Computed values

Formula & Space group & Case & Method & E_vac − E_CBM [eV] \\
\hline
ordered Mg0.75Zn0.25O(100) & Imm2 & film thickness 5.2 Å & mBEEF & 2.69 \\
CaZnSn(001) & Pnma & film thickness 4.0 Å & GGA-PBEsol & 2.65 \\
K2NaIrH6(110) & Fm-3m & film thickness 5.7 Å & LDA & 2.06 \\
Ge2Sb2SeTe4(010) & Cm & film thickness 8.9 Å & HSE & 4.50 \\
Sn3O4(100) & Pbam & film thickness 7.3 Å & HSE & 4.05 \\
Sr2GeN2 & Cmce & (110) surface, 4.8 Å film & HSE & 1.46 \\
ordered Mg0.2Zn0.8Se0.8Te0.2(010) & Cm & film thickness 4.1 Å & HISS & 2.88 \\
TiS2 & - & sheet & HSEsol & 5.55 \\
Li2BaAs2(100) & I4/mmm & film thickness 11.2 Å & HSE03 & 2.10 \\
RbClF(001) & I4/mmm & film thickness 9.2 Å & MS-PBEl & 1.93 \\
ordered Mg0.4Zn0.6Se0.4Te0.6(11-20) & R3m & film thickness 4.3 Å & EV93 & 2.78 \\
Cu2CdSiSSe3(010) & Cm & film thickness 4.0 Å & HSE & 3.45 \\